First-principles data

CaHg$_{2}$Cl$_{4}$ [No. 14]
functional: r2SCAN+rVV10
volumetric mass density: 4.88 g/cm^3
cohesive energy per atom: 2.82 eV atom⁻¹

LiPtBe$_{2}$ [No. 216]
functional: r2SCAN meta-GGA
volumetric mass density: 8.69 g/cm^3
cohesive energy per atom: 4.07 eV atom⁻¹
density of states at the Fermi energy: 0.272 per eV per atom